We ran a learned potential, quasi-harmonic to first order, on a structure that the potential relaxed and DFT didn't on chromium tetraboride (#58) and found that its mean linear thermal expansion at 300 K by a learned potential is 5.2 10⁻⁶/K, its mean linear thermal expansion from 300 to 1000 K by a learned potential is 7.7 10⁻⁶/K, its mean Grüneisen parameter at 300 K by a learned potential is 1.28, its thermal pressure coefficient at 300 K by a learned potential is 4.03 MPa/K, its thermal expansion along a at 300 K by a learned potential is 6.0 10⁻⁶/K and its thermal expansion along b at 300 K by a learned potential is 3.8 10⁻⁶/K.